DFT results

manganese at the coincidence-lattice interface of rhodium (111) with the tantalum-terminated (0001) face of WC-type TaN, solute replacing the most compressed Rh atom, one per 1.00 nm², 16:13 surface-cell coincidence, 13.9° rotation, strain on TaN 1.5% and 1.5% by r²SCAN (remark: not checked against measurements; an idealized interface, with no sites tried inside the TaN) → impurity segregation energy with respect to the substitutional position in bulk Rh (negative = attractive) 0.02 eV
Co solute atom in the Σ9 (114)/[1-10] symmetric tilt GB of face-centred cubic Rh, replacing Rh at the grain-boundary plane, solute density 1/1.23 nm⁻² by r²SCAN (remark: this method missed its lab check) → impurity segregation energy with respect to the substitutional position in bulk Rh (negative = attractive) -0.15 eV
Si segregant at the N-terminated Rh(111)/TiN(111) coincidence interface, on the most open Rh position, 1 solute per 1.00 nm², 16:13 surface-cell ratio, 13.9° in-plane rotation, TiN under -0.4% and -0.4% strain by r²SCAN (remark: not checked against measurements; an idealized interface, with no sites tried inside the TiN) → impurity segregation energy with respect to the substitutional position in bulk Rh (negative = attractive) -0.11 eV
Cl segregant at the coincidence interface between Rh(111) and β-Si$_3$N$_4$(0001), one solute atom per 1.56 nm², with Si$_3$N$_4$ strained 2% and 2% to fit a 25:3 surface-cell match at 30° rotation by RPBE (remark: not checked against measurements; an idealized interface, with no sites tried inside the Si3N4) → E$_{seg}$ at the most favorable segregation site, relative to a substitutional site in bulk Rh (negative if bound) -2.10 eV